{"formula": "tetragonal SrLa₂Se₄ (100) surface", "sg": "I4̄2d", "xc": "the study of adsorption in HSE06 (starting from r2SCAN+rVV10's structures)", "energy of adsorption of CO from the Heyd–Scuseria–Ernzerhof (HSE06) functional [eV]": -0.23}
{"formula": "orthorhombic ordered ZnTe₀.₈S₀.₂ (100) surface", "sg": "Imm2", "xc": "the study of adsorption in HSE06 (starting from r2SCAN's structures)", "energy of adsorption of CO from the Heyd–Scuseria–Ernzerhof (HSE06) functional [eV]": -0.22}
{"formula": "tetragonal Ga₄GeSb₂Se (102) surface", "sg": "I4̄2m", "xc": "the study of adsorption in HSE06 (starting from r2SCAN+rVV10's structures)", "energy of adsorption of CO from the Heyd–Scuseria–Ernzerhof (HSE06) functional [eV]": -0.24}
{"formula": "monoclinic Hf₄Zr₃N₈ (201̄) surface", "sg": "C2/m", "xc": "the study of adsorption in HSE06 (starting from r2SCAN's structures)", "energy of adsorption of CO from the Heyd–Scuseria–Ernzerhof (HSE06) functional [eV]": -0.919}
{"formula": "RbCuO", "sg": "I4/mmm", "case": "(110) surface", "xc": "the study of adsorption in HSE06 (starting from r2SCAN's structures)", "energy of adsorption of CO from the Heyd–Scuseria–Ernzerhof (HSE06) functional [eV]": -1.30}
{"formula": "Ag2S", "sg": "Cmcm", "case": "(010) surface", "xc": "the study of adsorption in HSE06 (starting from r2SCAN's structures)", "energy of adsorption of CO from the Heyd–Scuseria–Ernzerhof (HSE06) functional [eV]": -0.11}
{"formula": "tetragonal Zn₂GeSe₄ (101) surface", "sg": "I4̄2m", "xc": "the study of adsorption in HSE06 (starting from r2SCAN's structures)", "energy of adsorption of CO from the Heyd–Scuseria–Ernzerhof (HSE06) functional [eV]": -0.29}
{"formula": "rhombohedral KUBr₆ (112̄0) surface", "sg": "R3̄", "xc": "the study of adsorption in HSE06 (starting from r2SCAN+rVV10's structures)", "energy of adsorption of CO from the Heyd–Scuseria–Ernzerhof (HSE06) functional [eV]": -0.13}
{"formula": "ZnSnAsP", "sg": "Cc", "case": "(010) surface, slab: large", "xc": "the study of adsorption in HSE06 (starting from r2SCAN's structures)", "energy of adsorption of CO from the Heyd–Scuseria–Ernzerhof (HSE06) functional [eV]": -0.54}
{"formula": "monoclinic nickel tungstate (010) surface", "xc": "the study of adsorption in HSE06 (starting from r2SCAN's structures)", "energy of adsorption of CO from the Heyd–Scuseria–Ernzerhof (HSE06) functional [eV]": -0.40, "energy of adsorption of H₂O from the Heyd–Scuseria–Ernzerhof (HSE06) functional [eV]": -0.81, "E_ads(CO) − E_ads(H₂O) (HSE06) [eV]": 0.40}
{"formula": "tetragonal NaGaTe₂ (110) surface", "sg": "I4/mcm", "xc": "the study of adsorption in HSE06 (starting from r2SCAN+rVV10's structures)", "energy of adsorption of CO from the Heyd–Scuseria–Ernzerhof (HSE06) functional [eV]": -0.15}
{"formula": "hexagonal Hf₃SiC₂ (101̄0) surface", "sg": "P6₃/mmc", "xc": "the study of adsorption in HSE06 (starting from r2SCAN's structures)", "energy of adsorption of CO from the Heyd–Scuseria–Ernzerhof (HSE06) functional [eV]": -1.497}